compound & space group & case & theory & work function [eV] & lab value \\
\hline
Pt3Ge & C2/m & (001) slab, top layer a half layer of Pt, then Ge & r2SCAN & 4.89 & - \\
TiTa3C4 & Pm-3m & (110) slab, top layer a half layer of Ta2C2, then TiTaC2 & r2SCAN & 3.69 & - \\
In4GeS3 & I4/mmm & (101) slab, top layer InS, then InGe & r2SCAN & 4.33 & - \\
HfZr3O & Pm-3m & (110) surface, ending in half a plane of Zr over HfZrO & r2SCAN & 3.45 & - \\
AgCuZnGeTe4 & I-4 & (001) slab, top layer a half layer of Te, then ZnGe & r2SCAN+rVV10 & 4.84 & - \\
BiCu3Se4 & I-42m & (001) slab, top layer a half layer of Cu, then 2 Se & r2SCAN & 5.47 & - \\
Gd2Cu2In & P4/mbm & (110) surface, ending in half a plane of Gd over Cu & r2SCAN & 3.55 & - \\
Y2Cu2In & P4/mbm & (201) slab, top layer Cu, then Y & r2SCAN & 3.46 & - \\
YAgSi & P-62m & (0001) slab, top layer Y3Si, then Ag3Si2 & r2SCAN & 3.68 & - \\
orthorhombic MnAl6 & - & (110) slab, top layer Al, then 2 Al & r2SCAN & 4.25 & - \\
La9Ru4In5 & I4/mmm & (101) slab, top layer Ru, then 2 La & r2SCAN & 3.03 & - \\
CoNi7 & P-6m2 & (10-10) surface, ending in CoNi over 2 Ni & r2SCAN & 4.80 & - \\
Pd5B2 & C2/c & (001) surface, ending in B (out of PdB) over Pd (out of PdB) and Pd & r2SCAN & 4.40 & - \\
SrNi2Al9 & P6/mmm & (11-20) slab, top layer 2 Al, then SrNi2Al3 & r2SCAN & 3.79 & - \\
EuAu3(CN)6·3H2O & P6_3/mcm & (10-10) slab, top layer a half layer of Au, then 2 H & r2SCAN+rVV10 & 6.01 & - \\
La4Co3MnO12 & P-1 & (100) surface, ending in 2 O over O & r2SCAN & 5.06 & - \\
α-PdSn2 & - & (101) slab, top layer Pd, then Pd & r2SCAN & 4.43 & - \\
CuAuAl4 & P4/mmm & (001) surface, ending in 2 Al over Cu & r2SCAN & 4.27 & - \\
LaIr2Si2 & I4/mmm & (103) slab, top layer Ir, then Si & r2SCAN & 3.82 & - \\
NiIrCuGa & F-43m & (100) slab, top layer a half layer of CuGa, then NiIr & r2SCAN & 4.70 & - \\
YbPdAl & Pnma & (101) surface, ending in YbPd over Yb & r2SCAN & 2.97 & - \\
Zr9Pt11 & I4/m & (321) slab, top layer Zr2Pt2, then Zr2Pt2 and Zr & r2SCAN & 3.76 & - \\
SrCu4As2 & R-3m & (10-14) slab, top layer Cu, then Cu and SrAs2 & r2SCAN & 3.75 & - \\
HgIn4Te2Se & P2/m & (001) surface, ending in half a plane of In over TeSe & r2SCAN+rVV10 & 4.24 & - \\
CaCo2GeSi & I4mm & (101) slab, top layer Ca, then Co & r2SCAN & 2.50 & - \\
AlB2-type scandium diboride & - & (0001) slab, top layer 2 B, then Sc & r2SCAN & 5.66 & ScB2 (P6/mmm): work function 2.9 eV (298 K) \\
dihafnium sulfide (Hf2S) & P6_3/mmc & (10-11) slab, top layer HfS, then Hf & r2SCAN & 4.12 & - \\
merenskyite (palladium ditelluride) & - & (01-11) slab, top layer Te, then Pd & r2SCAN+rVV10 & 4.63 & - \\
SrRu3O9 & P21/m & (021) surface, ending in O over O and Ru2O & r2SCAN & 5.33 & - \\
ErAgPb & P-62m & (11-21) slab, top layer a half layer of AgPb, then 2 Pb & r2SCAN & 4.20 & - \\
Sc5As4Se & Immm & (011) slab, top layer Sc, then As, Sc, As, Sc, As, Sc and As & r2SCAN & 3.09 & - \\
Sr3Mg2In & P-3m1 & (0001) slab, top layer Sr, then Mg & r2SCAN & 2.43 & - \\